First-principles data

When Si5C3Ge2 (space group P3m1) is calculated with PBEsol (remark: doubtful: it includes the strain energy of another functional's geometry), the ΔE_f is 0.1 eV per atom.
We ran LDA on rock-salt InN (space group Fm-3m) (remark: doubtful: it includes the strain energy of another functional's geometry) and found that its ΔE_f is 0.0 eV per atom. As measured, InN (wurtzite, P63mc) has a formation enthalpy of -21 kJ/mol (298 K).
When 10H-silicon carbide (space group P3m1) is calculated with PET-OMat-S (machine-learned potential), the ΔE_f is -0.3 eV per atom. Experimentally, SiC (phase not stated) has a formation enthalpy of -15 kcal/mol (298 K).
We ran PBEsol on Hg4Sb (space group R-3m) and found that its ΔE_f is 0.1 eV per atom.